Computed values

Formula & Symmetry & Theory & Atomic volume [Å³/atom] \\
\hline
Pb2MoWO8 & I-4 & GGA-PBEsol & 14.8 \\